First-principles data

1. GaN(0001):OH/H2O (3:1 over the surface Ga atoms), reaction O-H* + Ti(NMe2)4 → O-Ti(NMe2)3* + HNMe2 (first ligand exchange), periodic surface cell, 1.05 nm²: RPBE//r2SCAN+rVV10 (remark: r2SCAN+rVV10 missed its lab check on barriers; a higher saddle may lie on the way; other bonds change too; the polar slab has an unscreened field; the saddle covers only a later part of the step; the saddle covers only part of the step; the saddle may be that of another motion) reverse activation energy from the adsorbed products 0.04 eV